[r2SCAN+rVV10] a free-standing (101) film of 8 cation layers cut from polar orthorhombic (Pca21) ZrO2, polar axis c, 1×2 cell, with 3 × (OH⁻ added on the positive face and H⁺ added on the negative face) per 74 Å² cell (remark: not checked against measurements): mean bond length of O bound to 2 cations (at the polarization's negative face) = 1.99 Å, mean Bader charge of O bound to 2 cations (at the polarization's negative face) = -1.25 e, mean bond length of O bound to 3 cations (at the polarization's negative face) = 2.17 Å, mean Bader charge of O bound to 3 cations (at the polarization's negative face) = -1.32 e, mean bond length of OH bound to 2 cations (at the polarization's negative face) = 2.23 Å, mean Bader charge of OH bound to 2 cations (at the polarization's negative face) = -0.72 e
[r2SCAN+rVV10] a free-standing (100) film of 8 cation layers cut from non-polar orthorhombic (Pbcn) Hf0.5Zr0.5O2, indexed on a 4.9 × 5.7 × 5.2 Å cell, Hf and Zr in alternate planes, bare (remark: not checked against measurements): mean bond length of O bound to 2 cations (at the surface) = 1.97 Å, mean Bader charge of O bound to 2 cations (at the surface) = -1.23 e, mean bond length of O bound to 3 cations (at the surface) = 2.08 Å, mean Bader charge of O bound to 3 cations (at the surface) = -1.32 e
[r2SCAN+rVV10] vacuum-separated HfO₂ (010) slab containing 6 cation planes and constructed from the antipolar orthorhombic structure (space group Pbca), indexed on a 10.0 × 5.2 × 5.0 Å cell, at +3% biaxial strain, bare (remark: not checked against measurements): mean bond length of O bound to 2 cations (at the surface) = 1.95 Å, mean Bader charge of O bound to 2 cations (at the surface) = -1.22 e, mean bond length of O bound to 3 cations (at the surface) = 2.10 Å, mean Bader charge of O bound to 3 cations (at the surface) = -1.33 e, mean bond length of O bound to 4 cations (at the surface) = 2.20 Å, mean Bader charge of O bound to 4 cations (at the surface) = -1.37 e